Calculated properties

Y2Pt3PdAl2 in P3m1, No. 156, under uniaxial strain of -0.5% in the [0001] direction / vdW-DF2 / density of states within about 0.2 eV of the Fermi level: 0.513 states/eV per atom / energy relative to the unstrained cell: 0.144 meV/atom / uniaxial stress, positive in tension: -0.438 GPa
ordered Sr2NBr0.5I0.5 in R-3m, No. 166 / DFT-PBEsol / volume: 25.0 Å³/atom
cubic titanium trialuminide, uniaxially strained by -3% along [110], zero transverse strain / PET-MAD-S 1.6 (machine-learned potential) / energy relative to the unstrained cell: 8.812 meV/atom / uniaxial stress, positive in tension: -6.526 GPa
rhombohedral boron subnitride B13N2 / r2SCAN-L / density of states within about 0.4 eV of the Fermi level: 0.183 states/eV per atom